Formula & Functional & Remark & Thermochemical onset at 0 K [eV] \\
\hline
H-atom loss on electron ionization of gaseous InHFCl (products: InFCl⁺ + H + 2 e⁻) & CCSD(T)//ωB97X-D3(BJ) & not checked against measurements & 11.43 \\